DFT results

Q: What does optB88-vdW give for ScVO2Br2 in Pmm2?
A: The density of states N(E) averaged over approximately E<sub>F</sub> ± 0.4 eV is 0.434 states/eV per atom, the spin polarization near the Fermi level is 99.99 % and the largest local spin magnetic moment μ<sub>spin</sub> is 1.846 μ_B.

Task: estimate the WC result for Sc2Ni8AlIn in Immm.
Answer: density of states N(E) averaged over approximately E<sub>F</sub> ± 0.4 eV 0.760 states/eV per atom

Task: estimate the DFT (PBEsol) result for TaIrRhAl in R3m.
Answer: density of states N(E) averaged over approximately E<sub>F</sub> ± 0.4 eV 0.886 states/eV per atom and highest Γ-point phonon frequency of the simulation cell 284.1 1/cm

Task: estimate the DFT (PBEsol) result for ordered Zr<sub>0.5</sub>Ti<sub>0.5</sub>Ta<sub>2</sub>Mo<sub>3</sub> in C2/m.
Answer: density of states N(E) averaged over approximately E<sub>F</sub> ± 0.4 eV 0.996 states/eV per atom

Q: What does r2SCAN+D3(BJ) give for TaW5Li4 in Cmmm?
A: The density of states N(E) averaged over approximately E<sub>F</sub> ± 0.4 eV is 0.828 states/eV per atom.

Task: estimate the r2SCAN+D3(BJ) result for Ti3AlN2 in P63/mmc (on the lattice of Ti3GaN2).
Answer: density of states N(E) averaged over approximately E<sub>F</sub> ± 0.4 eV 0.421 states/eV per atom

Task: estimate the HSE06 hybrid DFT result for Zr2ZnN in C2/m.
Answer: density of states N(E) averaged over approximately E<sub>F</sub> ± 0.4 eV 0.362 states/eV per atom

Task: estimate the LAK result for zinc-blende gallium bismuthide in F-43m.
Answer: density of states N(E) averaged over approximately E<sub>F</sub> ± 0.4 eV 0.080 states/eV per atom

Q: What does r2SCAN+rVV10 give for TiVMoSnS<sub>8</sub> in P2/m?
A: The density of states N(E) averaged over approximately E<sub>F</sub> ± 0.4 eV is 0.400 states/eV per atom, the spin polarization near the Fermi level is 66.10 % and the largest local spin magnetic moment μ<sub>spin</sub> is 1.324 μ_B.

Q: What does HSE06 hybrid DFT give for MnP-type PdSn?
A: The density of states N(E) averaged over approximately E<sub>F</sub> ± 0.4 eV is 0.229 states/eV per atom.

Task: estimate the WC result for VHg<sub>2</sub> in I4/mmm.
Answer: density of states N(E) averaged over approximately E<sub>F</sub> ± 0.4 eV 0.756 states/eV per atom and largest local spin magnetic moment μ<sub>spin</sub> 0.488 μ_B

Task: estimate the WC result for Ag<sub>2</sub>HgSiSe<sub>3</sub>Te in Cm.
Answer: density of states N(E) averaged over approximately E<sub>F</sub> ± 0.4 eV 0.138 states/eV per atom

Q: What does HSE06 hybrid DFT give for Au<sub>2</sub>CuAgIn<sub>8</sub> in I4/mmm?
A: The density of states N(E) averaged over approximately E<sub>F</sub> ± 0.4 eV is 0.295 states/eV per atom, the highest Γ-point phonon frequency of the simulation cell is 159.4 1/cm and the excess enthalpy over a mechanical mixture of P4/mmm AuCuIn<sub>4</sub> and P4/mmm AuAgIn<sub>4</sub> is 0.598 meV atom⁻¹.

Q: What does r2SCAN meta-GGA give for AuZnAl<sub>4</sub> in I4<sub>1</sub>/amd (at the lattice parameters of NiZnAl<sub>4</sub>)?
A: The density of states N(E) averaged over approximately E<sub>F</sub> ± 0.4 eV is 0.198 states/eV per atom.

Q: What does HSE06 hybrid DFT give for Ni<sub>5</sub>Ge in P-1?
A: The density of states N(E) averaged over approximately E<sub>F</sub> ± 0.4 eV is 0.318 states/eV per atom, the spin polarization near the Fermi level is -19.05 % and the largest local spin magnetic moment μ<sub>spin</sub> is 0.970 μ_B.

Q: What does r2SCAN+rVV10+SOC give for SnPbSi<sub>2</sub>Te<sub>6</sub> in P312?
A: The density of states N(E) averaged over approximately E<sub>F</sub> ± 0.4 eV is 0.323 states/eV per atom.